First-principles data

Compound	Space group	Case	Functional	Remark	Result	measured
RhZrHf$_{2}$	#123	-	HSE06	without LO-TO splitting	highest-frequency Γ mode without LO–TO splitting 184 1/cm	-
ordered Al$_{0.5}$In$_{1.5}$GeS	#5	-	MACE-MPA-0 (machine-learned potential)	-	G$_{VRH}$ 16.92 GPa; isotropic Young's modulus in the Voigt–Reuss–Hill (VRH) scheme 45.75 GPa; ν$_{VRH}$ 0.352; polycrystalline longitudinal sound velocity 4.064 km/s; shear sound speed (polycrystalline) 1.942 km/s; Debye temperature from elastic constants 217.1 K	-
Ag$_{2}$MgGeS$_{4}$	#82	-	r²SCAN+D3(BJ)	doubtful: it includes the strain energy of another functional's geometry	ΔH$_{f}$ -0.7 eV per atom	-
ZnCuSb	#63	-	r²SCAN+rVV10	-	frequency of the lowest Γ-point optical mode (negative values denote imaginary frequencies) 53.90 1/cm	-
InAgAu$_{2}$	#12	-	GGA-PBEsol	-	average of the 12 shortest interatomic distances from the In site 2.932 Å	-
InPd$_{6}$V	#123	-	SCAN	-	density of states within about 0.2 eV of the Fermi energy 0.643 states/eV per atom; spin polarization near E$_{F}$ 34.77 %; maximum atom-resolved spin moment 1.388 μ_B	-
Pt2NiCuAl2	R3m	+6.75% shear strain between [1-100] and [11-20]	PBEsol+DMFT	-	highest long-lived on-site d-electron moment in the paramagnetic (PM) phase 0.288 μ_B; maximum short-time (τ = 0) d-shell moment 1.031 μ_B; quasiparticle mass enhancement 1/Z 1.588	-
Fe3Al	Fm-3m	-	LAK	-	density of states within about 0.2 eV of the Fermi energy 0.868 states/eV per atom; mean carrier speed at the Fermi energy 3.199 10⁵ m/s; spin polarization near E$_{F}$ -66.38 %; maximum atom-resolved spin moment 2.897 μ_B	ordered moment = 2.14 μB (ordered bcc, for Fe, Fe site with eight Fe neighbours)